Formula; System; Method; Remark; Log10 of the equilibrium fractional coverage by the intact molecule, ignoring reactions (400 °C)
amorphous SiO2 with 4.1 OH per nm²; "WCl5 adsorbed on a full inhibitor layer of bis(dimethylamino)dimethylsilane (bound by SiMe2(NMe2)2 + H* → SiC4H12N* + C2H7N; 2.1 per nm²), 1.45 nm² cell, gas at 10 Pa"; transition-state theory on optB88-vdW//r²SCAN+rVV10; "not checked against measurements; one patch of a glass that a learned potential made; the slab has a lower form; with estimated vibrations"; -5.5